Simulation summary

DFT-PBEsol gives cubic WScBaNaO₆ (space group F4̄3m, cubic) an ε_s of 81.9.
DFT-PBEsol gives monoclinic YCs₂SbTe₄ (space group P2/m, monoclinic) an ε_s of 22.8.
r2SCAN+D3(BJ)-ATM gives orthorhombic calcium zirconate an ε_s of 35.9. As measured, CaZrO3 (Pnma) has a static permittivity of 28 (perovskite, ceramic).
DFT (LDA) gives TeAsBr (space group P63mc) (remark: doubtful) an ε_s of 34.5.
DFT-r2SCAN predicts that monoclinic Mo₂YLaN₆ (space group Pm, monoclinic) (uniaxial strain ε = +2.4% along [001]) has an ε_s of 24.4.
DFT-PBEsol predicts that rhombohedral BiAgCuKCl₆ (space group R3, rhombohedral) has an ε_s of 8.7.
DFT-r2SCAN gives tetragonal SnAlAgS₄ (space group I4̄, tetragonal) (+1.6% (001) biaxial strain) an ε_s of 8.4.
DFT-r2SCAN gives monoclinic Bi₂Sn₂O₇ (bismuth stannate) (space group C2/m, monoclinic) (P = 12 GPa) an ε_s of 31.6.
r2SCAN+D3(BJ)-ATM predicts that rhombohedral Ca₂RbO₆At (space group R3̄, rhombohedral) (at the lattice parameters of RbSr₂O₆At) has an ε_s of 9.8.
DFT-PBEsol predicts that hexagonal BaO (barium oxide) (space group P6₃mc, hexagonal) (remark: doubtful: two programs disagree under PBEsol) has an ε_s of 20.8. When BaO (Fm-3m) is measured, the static permittivity is 34 (298 K).
DFT-r2SCAN gives tetragonal CdRb₂GeSe₄ (space group I4̄2m, tetragonal) (at the lattice parameters of K₂CdGeSe₄) an ε_s of 7.8.
DFT-PBEsol gives tetragonal SnMgAgNaS₄ (space group I4̄, tetragonal) (remark: doubtful) an ε_s of 7.9.